PBEsol ΔSCF on HSE06 geometries predicts that a Si atom (bonded to 1 H at 1.47 Å, 2 O at 1.62 to 1.76 Å and 1 Si at 2.31 Å; bonded to the added H; 0.2 Å into the Si from the interface) at interstitial H (charge +1; 0.5 Å into the amorphous SiO2 from the interface) in a stack of atomistic model 3 of SiO2 on the (001) surface of silicon (remark: atoms' shifts narrowly missed their lab check; one small model of the interface; includes a wider rearrangement of the stack; the frozen core made Si's shifts 12% too large in test molecules) has a ΔBE(Si 2p) vs. the interior mean of defect-free Si of 2.49 eV, a Si 2p initial-state shift with respect to the average binding energy in the interior of the silicon without the defect of 1.48 eV and a final-state contribution to the Si 2p core-level shift relative to the mean line inside defect-free Si of 1.01 eV.